Computed values

formula	space group	case	theory	remark	result
Ti<sub>5</sub>NbC<sub>4</sub>	C2/m	chlorine interstitial defect (Cl<sub>i</sub>)	r2SCAN meta-GGA	-	Cl binding energy (one added atom) 1.27 eV; partial atomic volume of a single added Cl atom 11.9 Å^3; Cl-induced change in net cell magnetic moment (one atom added) -1.56 μB
Mo<sub>3</sub>C<sub>2</sub>	R-3c	chlorine interstitial defect (Cl<sub>i</sub>)	r2SCAN meta-GGA	-	Cl binding energy (one added atom) -3.68 eV; partial atomic volume of a single added Cl atom 12.3 Å^3; Cl-induced change in net cell magnetic moment (one atom added) 0.00 μB
GeAsTe<sub>2</sub>	P4/mmm	chlorine interstitial defect (Cl<sub>i</sub>)	r2SCAN+rVV10	for that concentration alone, with the framework broken	Cl binding energy (one added atom) 0.57 eV
Mn5Si3-type Y<sub>5</sub>Si<sub>3</sub>	-	chlorine interstitial defect (Cl<sub>i</sub>)	r2SCAN meta-GGA	-	Cl binding energy (one added atom) 3.50 eV; partial atomic volume of a single added Cl atom 8.2 Å^3; Cl-induced change in net cell magnetic moment (one atom added) 0.00 μB
NiSi<sub>64</sub>	R-3m	chlorine interstitial defect (Cl<sub>i</sub>)	r2SCAN meta-GGA	may include the filling of a band, with the framework broken	Cl binding energy (one added atom) -1.62 eV
Ba<sub>5</sub>Ga<sub>6</sub>O<sub>14</sub>	Cmc2<sub>1</sub>	chlorine interstitial defect (Cl<sub>i</sub>)	r2SCAN meta-GGA	-	Cl binding energy (one added atom) -1.03 eV; partial atomic volume of a single added Cl atom 20.4 Å^3; Cl-induced change in net cell magnetic moment (one atom added) 1 μB
Ti<sub>2</sub>V<sub>2</sub>C<sub>3</sub>	C2/m	chlorine interstitial defect (Cl<sub>i</sub>)	r2SCAN meta-GGA	-	Cl binding energy (one added atom) -1.28 eV; partial atomic volume of a single added Cl atom 13.8 Å^3; Cl-induced change in net cell magnetic moment (one atom added) 0.00 μB
Mn<sub>3</sub>C<sub>2</sub>	R-3c	chlorine interstitial defect (Cl<sub>i</sub>)	r2SCAN meta-GGA	with the framework broken	Cl binding energy (one added atom) -4.25 eV
B20 CoSi	P2<sub>1</sub>3	chlorine interstitial defect (Cl<sub>i</sub>)	r2SCAN meta-GGA	with the framework broken	Cl binding energy (one added atom) -8.38 eV
InSnSb	P3m1	chlorine interstitial defect (Cl<sub>i</sub>)	r2SCAN+rVV10	sensitive to the k-mesh, with the framework broken	Cl binding energy (one added atom) 0.65 eV
orthorhombic Ni<sub>2</sub>Si	-	chlorine interstitial defect (Cl<sub>i</sub>)	r2SCAN meta-GGA	-	Cl binding energy (one added atom) -5.51 eV; partial atomic volume of a single added Cl atom 26.0 Å^3; Cl-induced change in net cell magnetic moment (one atom added) 0.00 μB
VMoC	P3m1	interstitial Cl	r2SCAN meta-GGA	with the framework broken	Cl binding energy (one added atom) -4.08 eV
Zr<sub>4</sub>CN<sub>3</sub>	R-3m	chlorine interstitial defect (Cl<sub>i</sub>)	r2SCAN meta-GGA	with one N atom pushed out of its site, with the framework broken	Cl binding energy (one added atom) -5.37 eV
Co4Ni3	P63/m	interstitial Cl	r2SCAN meta-GGA	-	Cl binding energy (one added atom) -4.64 eV; partial atomic volume of a single added Cl atom 23.4 Å^3; Cl-induced change in net cell magnetic moment (one atom added) -0.03 μB
PbO<sub>2</sub>	Pnma	chlorine interstitial defect (Cl<sub>i</sub>)	r2SCAN meta-GGA	-	Cl binding energy (one added atom) -1.20 eV; partial atomic volume of a single added Cl atom 24.4 Å^3; Cl-induced change in net cell magnetic moment (one atom added) 0.00 μB
Sc5S7	C2/m	interstitial Cl	r2SCAN meta-GGA	-	Cl binding energy (one added atom) -0.30 eV; partial atomic volume of a single added Cl atom 15.0 Å^3; Cl-induced change in net cell magnetic moment (one atom added) 0.00 μB
Ni7PdSi8	P-1	interstitial Cl	r2SCAN meta-GGA	with the framework broken	Cl binding energy (one added atom) -4.36 eV
MnCuAs	Pnma	chlorine interstitial defect (Cl<sub>i</sub>)	r2SCAN meta-GGA	may include the filling of a band, for that concentration alone, with the framework broken	Cl binding energy (one added atom) -2.17 eV
Ca<sub>4</sub>Ni<sub>3</sub>(CN)<sub>2</sub>C	C2/m	chlorine interstitial defect (Cl<sub>i</sub>)	r2SCAN meta-GGA	for that concentration alone	Cl binding energy (one added atom) 1.94 eV
ordered Hg<sub>0.75</sub>Zn<sub>0.25</sub>Se	I-42m	chlorine interstitial defect (Cl<sub>i</sub>)	r2SCAN+rVV10	with the framework broken	Cl binding energy (one added atom) -0.54 eV
Ag2BeSnTe4	I-42m	interstitial Cl	r2SCAN+rVV10	with the framework broken	Cl binding energy (one added atom) 0.24 eV